Calculations on a Zn atom (neighbours O at 1.86, 1.88 and 1.89 Å; nearest metal Ga at 2.94 Å; 3.48 Å from the defect) at interstitial H (charge +1; as a hydroxyl; nearest metals Ga at 2.4 Å, In at 2.7 Å, Ga at 2.8 Å, Zn at 2.9 Å and In at 3.5 Å) in low-density a-InGaZnO4 model with ρ = 5.53 g·cm⁻³ with HSE06 on r²SCAN geometries (remark: such values missed their lab check; a learned potential made the glass) yield a ⁶⁷Zn quadrupole coupling C_Q (eQV_zz/h) of 56.2 MHz and an EFG tensor asymmetry of 0.22.
Calculations on a Zn atom (bonded to 4 O; 3.70 Å from the defect) at interstitial H (charge -1; as a hydroxyl; nearest metals Ga at 2.3 Å, In at 2.4 Å, Zn at 2.7 Å, In at 2.7 Å and Zn at 2.8 Å) in amorphous In-Ga-Zn-O (In:Ga:Zn = 2:1:2) with LAK on r²SCAN geometries (remark: such values missed their lab check; a learned potential made the glass; it may ionize in a larger cell; metals trap two of the electrons, and in HSE06 such forms are almost never as stable as charge +1) yield a ⁶⁷Zn quadrupole coupling C_Q (eQV_zz/h) of 29.9 MHz.
With LAK on r²SCAN geometries, we obtain for a Zn atom (bonded to 3 O; to 4 O without the defect; 2.48 Å from the defect) at an O vacancy (charge +2; the missing O was bonded to 4 Zn; nearest metals Zn at 2.4 Å, Zn at 2.5 Å, Zn at 2.5 Å, Zn at 2.7 Å and Zn at 3.6 Å) in Ga-Zn-O in the amorphous phase (Ga:Zn at. ratio 1:5) (remark: such values missed their lab check; a learned potential made the glass) a ⁶⁷Zn quadrupole coupling C_Q (eQV_zz/h) of 56.8 MHz.
Calculations on a Zn atom (bonded to 4 O at 1.92 to 2.00 Å) in amorphous In-Ga-Zn-O (In:Ga:Zn = 2:1:1) (no defects, quench #1) with r2SCAN (remark: such values missed their lab check; a learned potential made the glass) yield a ⁶⁷Zn quadrupole coupling C_Q (eQV_zz/h) of -13.6 MHz and an EFG tensor asymmetry of 0.82.
With LAK on r²SCAN geometries, we obtain for a Zn atom (neighbours O at 1.91, 1.94 and 2.01 Å; H at 1.70 Å; nearest metal Zn at 2.97 Å; 1.7 Å from the defect) at interstitial H (charge -1; as H on metal; nearest metals Zn at 1.7 Å, In at 1.9 Å, Zn at 2.3 Å, In at 2.7 Å and In at 3.3 Å) in amorphous In-Ga-Zn-O (In:Ga:Zn = 3:1:1) (remark: such values missed their lab check; a learned potential made the glass; usually not the lowest form at this charge; includes a lasting rearrangement of the glass) a ⁶⁷Zn quadrupole coupling C_Q (eQV_zz/h) of -20.9 MHz and an EFG tensor asymmetry of 0.84.
With r2SCAN, we obtain for a Zn atom (neighbours O at 1.90, 2.09, 2.11 and 2.43 Å; H at 1.67 Å; nearest metal In at 2.94 Å; 1.67 Å from the defect) at an O vacancy holding one H (charge -1; as H on metal; the missing O was bonded to 1 In and 2 Ga; nearest metals Ga at 1.5 Å, Ga at 1.7 Å, In at 2.7 Å, Zn at 3.1 Å and In at 3.5 Å) in amorphous In-Ga-Zn oxide (In:Ga:Zn = 1:3:2) (remark: such values missed their lab check; a learned potential made the glass; metals trap two of the electrons, and in HSE06 such forms are almost never as stable as charge +1) a ⁶⁷Zn quadrupole coupling C_Q (eQV_zz/h) of -32.6 MHz and an EFG tensor asymmetry of 0.37.
Calculations on a Zn atom (bonded to 4 O; 3.80 Å from the defect) at interstitial H (charge -1; as H on metal; nearest metals Zn at 1.6 Å, In at 2.0 Å, Zn at 3.0 Å, Ga at 3.1 Å and Zn at 3.2 Å) in amorphous In-Ga-Zn-O (In:Ga:Zn = 5:1:6) with LAK on r²SCAN geometries (remark: such values missed their lab check; a learned potential made the glass; usually not the lowest form at this charge) yield a ⁶⁷Zn quadrupole coupling C_Q (eQV_zz/h) of -12.8 MHz.
Calculations on a Zn atom (bonded to 4 O; 3.64 Å from the defect) at an O vacancy (charge +2; the missing O was bonded to 1 In and 2 Zn; nearest metals Zn at 2.2 Å, Zn at 2.3 Å, In at 2.4 Å, Zn at 3.1 Å and In at 3.1 Å) in amorphous In-Ga-Zn-O (In:Ga:Zn = 2:1:3) with HSE06 on r²SCAN geometries (remark: such values missed their lab check; a learned potential made the glass) yield a ⁶⁷Zn quadrupole coupling C_Q (eQV_zz/h) of 20.4 MHz.